We ran r2SCAN meta-GGA on PSeS (Fdd2) and found that its crystal density is 2.88 g cm⁻³, its energy relative to the most stable decomposition products is 99 meV atom⁻¹ and its energy of cohesion is 3.01 eV per atom. We ran an optimally tuned hybrid (PBE-based) on vacancy-ordered double perovskite Cs2TeBr6 (Fm-3m) and found that its tuned short-range Fock exchange fraction α is 38.5 % and its Wannier spread Ω of the orbital used for tuning is 8.74 Å². We ran GGA-PBE on Y8Ge3I8 (R-3m, no. 166) and found that its volume per atom is 37 A^3/atom. When YVO4 (I41/amd) is measured, the Young's modulus is 133 GPa. We ran r2SCAN meta-GGA on wakefieldite (yttrium vanadate) and found that its modulus of elasticity in shear is 53 GPa and its elastic modulus (E) is 141 GPa. We ran HSE06 hybrid DFT on LuAlO3 (lutetium orthoaluminate) (R3c, no. 161) and found that its theoretical Eg is 7.0 eV. We ran r²SCAN+rVV10 on tetragonal sodium tetrathiophosphate and found that its magnetic moment per atom is 0.0 μ_B/atom. We ran r2SCAN meta-GGA on Mn3Si (trimanganese silicide) (Pm-3m, no. 221) and found that its E(lowest collinear) − E(noncollinear) is 89.3 meV per magnetic atom, its energy lowering due to spin noncollinearity with the structure frozen is 83.9 meV per magnetic atom, its stabilization energy of the most stable spin configuration found, collinear or not, relative to the trial's own configuration is 89.3 meV per magnetic atom, its relative spin angle θ for the closest neighbors that are not collinear is 105 deg, its m_net per magnetic atom (spins free to rotate) is 1.26 Bohr magnetons and its magnetization allowing for noncollinear spins is 0.86 T. When LiClO4 (I41/amd) is calculated with HSE06 hybrid DFT, the theoretical Eg is 7.7 eV.